Computed values

formula & space group & functional & remark & ΔH_f [eV/atom] & experiment \\
\hline
Pb4Sb2O & I4mm & SevenNet-0 (machine-learned potential) & doubtful: it relaxed to a cell whose proportions differ from the given one's by over 8% & -0.21 & - \\
Sc4Pt2CuZn & R-3m & MACE-MPA-0 (machine-learned potential) & - & -0.82 & - \\
Hf3S2Se2Te2 & C2 & PET-MAD-S 1.6+D3(BJ) (machine-learned potential) & - & -1.48 & - \\
Sc4AsTe4 & I4/m & hybrid DFT (HSE06) & - & -1.39 & - \\
η-manganese(II) nitride & - & hybrid DFT (HSE06) & not the ground state; doubtful: it includes the strain energy of another functional's geometry & -0.14 & formation enthalpy = -191.63 kJ/mol (298 K) \\
PbBrI & Pnma & r²SCAN+rVV10 & doubtful: it includes the strain energy of another functional's geometry & -1.14 & - \\
Ti6Rh7Al16 & Fm-3m & DFT (r2SCAN) & - & -0.81 & - \\
MgZn2Se2Te & Cmc21 & DFT (r2SCAN) & - & -0.94 & - \\